With DFT (r2SCAN), we obtain for a neutral O vacancy defect in Cs₅As₃O₁₀ (space group #92) a vacancy-induced change in total magnetic moment of 0.00 μB.